compound; case; functional; remark; Bader charge of O (ground state) [e]; Bader charge of O (with the core hole, counting its charge) [e]
clean amorphous HfO2; "surface O atom (bonded to H and 2 Hf; 0.4 Å below the adsorbate-free surface's top heavy atom) beside reacted MeOH (split into CH3O (on Hf) and H (on O)), surface coverage 0.84 nm⁻²"; r2SCAN on r2SCAN+rVV10 geometries; "one small patch, and a learned potential made the glass; other products may be lower"; -1.31; -0.78